{"compound": "Ni12GeSi3", "space_group": "P4/mmm", "method": "DFT-r2SCAN", "electric field gradient (EFG) Vzz at germanium nuclei [×10²¹ V/m²]": 1.11, "asymmetry parameter η of the Ge EFG tensor": 0.00, "abs(CQ) for Ge [MHz]": 5.27, "highest Ge NQR frequency [MHz]": 0.878}
{"compound": "Y4RuPd2", "space_group": "R-3m", "method": "DFT-r2SCAN", "abs(CQ) for Pd [MHz]": 51.0, "highest Pd NQR frequency [MHz]": 15.3}